Calculated properties

Formula, Space group, System, Theory, Average volume per atom [A^3/atom]
Cs4Au2PAs, Amm2, -, r²SCAN, 36.1
Be2SSe, I-42d, at 5 GPa, r²SCAN, 15.0
Ag-In-Sn compound AgInSn, I4mm, -, BEEF-vdW, 24.7
Pt-Zn-In compound PtZnIn, F-43m, -, SG4, 19.3
Ga4C3, R-3m, -, r²SCAN+D3(BJ)-ATM, 12.2
Cu2CdSnSeTe3, Cm, [010] axis strained uniaxially by +3%, r²SCAN+SOC, 29.1
MgZn4O5, I-4m2, -, PBE0-1/3+SOC, 11.8
InAl3N2As2, P3m1, -, vdW-DF3-opt1, 17.6
magnesium cadmium oxide MgCdO2, R-3m, -, PBEsol, 11.2
Al3NP2, P3m1, (0001) in-plane biaxial strain of -2%, r²SCAN, 16.3
strontium palladium gold silicide SrPdAuSi2, I-4m2, [110] axis strained uniaxially by -2.4%, r²SCAN+SOC, 18.9
Al3BP3As, Pmm2, (001) in-plane biaxial strain of +1.5%, PBEsol, 18.8